Simulation summary

| compound | system | method | remark | shorter forming-or-breaking Ru-C distance at the TS [Å] | longer of the two Ru-C distances involved in the reaction at the transition state [Å] |
|---|---|---|---|---|---|
| bare ruthenium(0001) | reaction RuCpEt(CO)2 → Ru(C5H5)Et(CO)* + CO* (RuCpEt(CO)2 = dicarbonyl(cyclopentadienyl)(ethyl)ruthenium) at a full inhibitor layer of bis(dimethylamino)dimethylsilane (bound by SiMe2(NMe2)2 → SiC6H17N2* + ½ H2; 1.9 per nm²), in-plane cell area 1.57 nm² | r²SCAN+rVV10 | an unconfirmed saddle; the inhibitors move aside, over an unknown barrier | 1.89 | 2.68 |